{"compound": "ferroelectric LiNbO3", "space_group": "R3c", "system": "Ga on Nb's site, with the pure elements as reservoirs", "method": "r2SCAN with HSE06 band edges", "remark": "not checked against measurements", "formation energy with the Fermi level at midgap [eV]": 5.66, "thermodynamically stable charge state at E_F = E_VBM + E_g/2 [e]": -2}
{"compound": "amorphous InGaZnO4", "system": "O atom (of a hydroxyl; neighbours Zn at 1.94 Å (which has 4 O), In at 2.09 Å (5 O); H at 0.972 Å; 0.97 Å from the defect) at interstitial H (charge +1; as a hydroxyl; nearest metals In at 2.6 Å, Ga at 2.7 Å, Zn at 2.7 Å, Zn at 2.8 Å and Ga at 3.0 Å), 1 eV broadening, energy scale calibrated to ZnO's measured peak", "method": "r2SCAN with a full core hole", "remark": "not checked against measurements; a learned potential made the glass", "σ_peak of the O K-edge absorption (single peak) [Mb]": 1.06}